Simulation summary

r2SCAN with hybrid band edges run on a-Ge0.7Si0.3O2/Ge7Sn (remark: a learned potential made the glass; this method failed its lab check) finished: electron barrier from Ge7Sn into Ge0.7Si0.3O2 = 2.435 eV, hole barrier from Ge7Sn into Ge0.7Si0.3O2 = 4.993 eV
r2SCAN+rVV10 with HSE06 band edges run on VB(010) (Cmcm) on GaN(110) (F-43m) (remark: this method failed a lab check: a barrier's change between two metals on one substrate) finished: Schottky barrier Φn = 0.62 eV, Schottky barrier Φp = 2.39 eV
r2SCAN with HSE06 band edges run on PtSn/β-Ga2O3(100) metal-semiconductor junction (remark: this method failed its lab check) finished: Schottky barrier Φn = 0.42 eV, Schottky barrier Φp = 3.77 eV
r2SCAN with HSE06 band edges run on ErAs/Si(111) metal-semiconductor junction (remark: this method failed its lab check; 4f levels left out) finished: Schottky barrier Φn = 0.05 eV, Schottky barrier Φp = 1.07 eV
r2SCAN+rVV10 with HSE06 band edges run on Pd(111)/1L-WSSe (S side down) contact (remark: this method failed a lab check: a barrier's change between two contacts, against spectra) finished: Schottky barrier Φn = 0.879 eV, Schottky barrier Φp = 1.051 eV
r2SCAN+rVV10 with HSE06 band edges run on TiAl(101) on BaO(110) (rock salt structure) finished: Schottky barrier Φn = 0.08 eV
r2SCAN+rVV10 with HSE06 band edges run on ZrAl3(101) (I4/mmm) on InAs(110) (F-43m) (remark: this method failed a lab check: a barrier's change between two metals on one substrate) finished: Schottky barrier Φn = -0.17 eV, Schottky barrier Φp = 0.46 eV
r2SCAN+rVV10 with HSE06 band edges run on Im-3m Mo(110) on P-43m Cu3NbS4(110) (remark: this method failed a lab check: a barrier's change between two metals on one substrate) finished: Schottky barrier Φn = 0.66 eV, Schottky barrier Φp = 1.92 eV
r2SCAN+rVV10 with HSE06 band edges run on Ni(100) (Fm-3m) on MoO3(100) (Pnma) (remark: this method failed a lab check: a barrier's change between two metals on one substrate) finished: Schottky barrier Φn = 0.23 eV, Schottky barrier Φp = 2.97 eV
r2SCAN+rVV10 with HSE06 band edges run on ScAl3(100) (Pm-3m) on MgS(100) (Fm-3m) (remark: this method failed a lab check: a barrier's change between two metals on one substrate) finished: Schottky barrier Φn = 1.00 eV, Schottky barrier Φp = 2.84 eV
r2SCAN+rVV10 with HSE06 band edges run on V3B2(100) (P4/mbm) on AlP(110) (F-43m) (remark: this method failed a lab check: a barrier's change between two metals on one substrate) finished: Schottky barrier Φn = 0.50 eV, Schottky barrier Φp = 1.77 eV
r2SCAN with HSE06 band edges run on ZrCr2/CdTe(001) metal-semiconductor junction (remark: this method failed its lab check) finished: Schottky barrier Φn = 0.50 eV, Schottky barrier Φp = 0.75 eV
r2SCAN with HSE06 band edges run on NbGa3 on GaN(0001) (remark: this method failed its lab check) finished: Schottky barrier Φn = 1.44 eV, Schottky barrier Φp = 1.71 eV
DFT (r2SCAN) run on PtSi(001) contact to Si(001) with boron substituted for silicon at the interface, areal density 0.84 × 10¹⁴ cm⁻² (remark: another sort of site lies lower; the Fermi level reaches a band edge; an idealized interface; this method failed its lab check) finished: electron injection barrier at the contact = 0.76 eV, ΦBp = 0.02 eV
r2SCAN with HSE06 band edges run on Zr3In/Ge(110) metal-semiconductor junction (remark: this method failed its lab check) finished: Schottky barrier Φn = 0.44 eV, Schottky barrier Φp = 0.21 eV
r2SCAN+rVV10 with HSE06 band edges run on interface between NiAl(110) and Y2Si2O7(111) finished: Schottky barrier Φn = 2.12 eV